According to r²SCAN, Ba3Au3In8 [C2/m] has a number of electrons in occupied 5p states per In atom of 2.3 and an indium 5p band centre (filled states only, Fermi level at zero) of -2.72 eV.

According to r2SCAN+rVV10, Cs2OsBrCl5 [I4mm] has a number of electrons in occupied 5p states per Cs atom of 6.0, a cesium 5p band centre (filled states only, valence band top at zero) of -7.51 eV, a number of electrons in occupied 5d states per Os atom of 6.1, an osmium 5d band centre (filled states only, valence band top at zero) of -3.55 eV, a number of electrons in occupied 4p states per Br atom of 5.4 and a bromine 4p band centre (filled states only, valence band top at zero) of -2.62 eV.

At the r²SCAN level, Ca2Cu4GeSb3 [P-4m2] shows a number of electrons in occupied 3d states per Cu atom of 9.8, a copper 3d band centre (filled states only, Fermi level at zero) of -3.26 eV, a number of electrons in occupied 4s states per Ge atom of 1.7, a germanium 4s band centre (filled states only, Fermi level at zero) of -7.98 eV, a number of electrons in occupied 4p states per Ge atom of 3.1 and a germanium 4p band centre (filled states only, Fermi level at zero) of -3.29 eV.

At the r²SCAN level, the calcium nickel arsenide Ca2Ni12As7 [P-6] shows a number of electrons in occupied 3d states per Ni atom of 8.9, a nickel 3d band centre (filled states only, Fermi level at zero) of -2.14 eV, a number of electrons in occupied 4s states per As atom of 1.7, an arsenic 4s band centre (filled states only, Fermi level at zero) of -12.49 eV, a number of electrons in occupied 4p states per As atom of 4.0 and an arsenic 4p band centre (filled states only, Fermi level at zero) of -4.89 eV.

According to r2SCAN+U, Ca3FeAlZr2SiO12 [I-42d] has a number of electrons in occupied 3d states per Fe atom of 5.7, an iron 3d band centre (filled states only, valence band top at zero) of -4.93 eV, a number of electrons in occupied 3p states per Al atom of 0.7, an aluminum 3p band centre (filled states only, valence band top at zero) of -3.24 eV, a number of electrons in occupied 4d states per Zr atom of 1.8 and a zirconium 4d band centre (filled states only, valence band top at zero) of -3.28 eV.

At the r²SCAN level, the Hf-Pd-Al compound HfPd4Al3 [R-3m] shows a number of electrons in occupied 5d states per Hf atom of 2.9, a hafnium 5d band centre (filled states only, Fermi level at zero) of -3.35 eV, a number of electrons in occupied 4d states per Pd atom of 9.3, a palladium 4d band centre (filled states only, Fermi level at zero) of -4.11 eV, a number of electrons in occupied 3p states per Al atom of 2.2 and an aluminum 3p band centre (filled states only, Fermi level at zero) of -3.94 eV.

At the r²SCAN level, the Sr-Au compound Sr3Au2 [R-3] shows a number of electrons in occupied 5d states per Au atom of 9.9 and a gold 5d band centre (filled states only, Fermi level at zero) of -4.74 eV.

According to r²SCAN, L21 Rh2MnSb has a number of electrons in occupied 5p states per Sb atom of 3.4 and an antimony 5p band centre (filled states only, Fermi level at zero) of -5.39 eV.

According to r2SCAN+rVV10, the cesium praseodymium neodymium telluride Cs3PrNd2Te6 [C2/m] has a number of electrons in occupied 5p states per Cs atom of 6.0, a cesium 5p band centre (filled states only, valence band top at zero) of -8.50 eV, a number of electrons in occupied 5d states per Pr atom of 1.8, a number of electrons in occupied 5d states per Nd atom of 1.8, a number of electrons in occupied 5s states per Te atom of 1.7 and a tellurium 5s band centre (filled states only, valence band top at zero) of -10.00 eV.

At the r²SCAN level, Ag7SeS2F2 [Imm2] shows a number of electrons in occupied 2p states per F atom of 5.7 and a fluorine 2p band centre (filled states only, Fermi level at zero) of -3.77 eV.

According to r²SCAN, the Ba-Ag-Al compound Ba2Ag5Al5 [Amm2] has a number of electrons in occupied 5p states per Ba atom of 6.0, a barium 5p band centre (filled states only, Fermi level at zero) of -13.96 eV, a number of electrons in occupied 4d states per Ag atom of 9.8, a silver 4d band centre (filled states only, Fermi level at zero) of -5.41 eV, a number of electrons in occupied 3p states per Al atom of 2.7 and an aluminum 3p band centre (filled states only, Fermi level at zero) of -3.01 eV.

According to r²SCAN, UMn5P3 [Pnma] has a number of electrons in occupied 6d states per U atom of 3.1, a number of electrons in occupied 5f states per U atom of 3.0, a uranium 5f band centre (filled states only, Fermi level at zero) of -0.71 eV, a number of electrons in occupied 3d states per Mn atom of 5.8, a manganese 3d band centre (filled states only, Fermi level at zero) of -2.55 eV and a number of electrons in occupied 3p states per P atom of 3.8.

According to r²SCAN, HfFe4Zn [F-43m] has a number of electrons in occupied 5d states per Hf atom of 3.4, a hafnium 5d band centre (filled states only, Fermi level at zero) of -2.47 eV, a number of electrons in occupied 3d states per Fe atom of 6.8, an iron 3d band centre (filled states only, Fermi level at zero) of -2.42 eV, a number of electrons in occupied 3d states per Zn atom of 9.9 and a zinc 3d band centre (filled states only, Fermi level at zero) of -7.26 eV.

According to r²SCAN, Zr2Fe5SiB2 [Pm] has a number of electrons in occupied 2p states per B atom of 2.7 and a boron 2p band centre (filled states only, Fermi level at zero) of -3.82 eV.

According to r²SCAN, Ba5Sr24 [R3m] has a number of electrons in occupied 5p states per Ba atom of 6.0 and a barium 5p band centre (filled states only, Fermi level at zero) of -14.79 eV.

According to r²SCAN, V4AlC2P [P-6m2] has a number of electrons in occupied 3p states per P atom of 3.6 and a phosphorus 3p band centre (filled states only, Fermi level at zero) of -4.70 eV.

At the r2SCAN+U level, Ba3Sr5MnTi7O24 [Cm] shows a number of electrons in occupied 2p states per O atom of 5.1 and an oxygen 2p band centre (filled states only, valence band top at zero) of -2.21 eV.

According to r²SCAN, KCdBe2F8 [C2/m] has a number of electrons in occupied 3p states per K atom of 6.0, a potassium 3p band centre (filled states only, valence band top at zero) of -9.37 eV, a number of electrons in occupied 4d states per Cd atom of 10, a cadmium 4d band centre (filled states only, valence band top at zero) of -4.56 eV, a number of electrons in occupied 2p states per F atom of 5.6 and a fluorine 2p band centre (filled states only, valence band top at zero) of -1.89 eV.

According to r2SCAN+rVV10, the indium gallium sulfide In4GaS6 [Cc] has a number of electrons in occupied 3p states per S atom of 4.6 and a sulfur 3p band centre (filled states only, Fermi level at zero) of -3.88 eV.

According to r²SCAN, the gold aluminum phosphide Au4AlP10 [R3m] has a number of electrons in occupied 5d states per Au atom of 9.5, a gold 5d band centre (filled states only, Fermi level at zero) of -4.75 eV, a number of electrons in occupied 3p states per Al atom of 2.0, an aluminum 3p band centre (filled states only, Fermi level at zero) of -4.22 eV, a number of electrons in occupied 3p states per P atom of 3.5 and a phosphorus 3p band centre (filled states only, Fermi level at zero) of -4.61 eV.

According to r²SCAN, LaZn5Ga7 [Imm2] has a number of electrons in occupied 5d states per La atom of 2.6, a lanthanum 5d band centre (filled states only, Fermi level at zero) of -2.94 eV, a number of electrons in occupied 4f states per La atom of 0.2, a lanthanum 4f band centre (filled states only, Fermi level at zero) of -1.23 eV, a number of electrons in occupied 3d states per Zn atom of 9.9 and a zinc 3d band centre (filled states only, Fermi level at zero) of -8.04 eV.

According to r²SCAN, the yttrium zinc tin germanide Y2ZnSnGe [Pmmn] has a number of electrons in occupied 5p states per Sn atom of 3.4, a tin 5p band centre (filled states only, Fermi level at zero) of -2.23 eV, a number of electrons in occupied 4s states per Ge atom of 1.4, a germanium 4s band centre (filled states only, Fermi level at zero) of -8.33 eV, a number of electrons in occupied 4p states per Ge atom of 3.4 and a germanium 4p band centre (filled states only, Fermi level at zero) of -1.90 eV.

At the r²SCAN level, CuCoS2 [P21/m] shows a number of electrons in occupied 3d states per Cu atom of 9.7, a copper 3d band centre (filled states only, valence band top at zero) of -2.37 eV, a number of electrons in occupied 3d states per Co atom of 7.6, a cobalt 3d band centre (filled states only, valence band top at zero) of -1.93 eV, a number of electrons in occupied 3p states per S atom of 4.6 and a sulfur 3p band centre (filled states only, valence band top at zero) of -4.10 eV.

According to r2SCAN+U, VSi2O6 [Pbca] has a number of electrons in occupied 3d states per V atom of 2.9, a vanadium 3d band centre (filled states only, valence band top at zero) of -3.71 eV, a number of electrons in occupied 3p states per Si atom of 0.9, a silicon 3p band centre (filled states only, valence band top at zero) of -5.84 eV, a number of electrons in occupied 2p states per O atom of 5.1 and an oxygen 2p band centre (filled states only, valence band top at zero) of -4.08 eV.